CsCl-type FeAl, substitutional Ir on the Fe site (Ir_Fe), 1/16 substitution / SevenNet-0 (machine-learned potential) / substitution energy E_sub -1.33 eV